Computed values

At the DD-PBE0 on HSE06 geometries level, the Ta_{Hf}–La_{Hf} center in ordered Hf₀.₅Zr₀.₅O₂ (No. 7) (polar orthorhombic phase, Hf and Zr in alternate (001) planes, charge -1, spin 1/2, about C1 symmetry, nucleus: Ta with 7 O at 1.97 to 2.32 Å, part of the defect and with the most spin) (remark: transition-metal guests' couplings missed their lab check; much of the isotropic part may be the PAW potential's error; the PAW potential made test molecules' isotropic parts too large; the orbital term is left out, and may be large; the isotropic part lacks core polarization) shows an isotropic hyperfine interaction parameter for tantalum-181 of -497 MHz.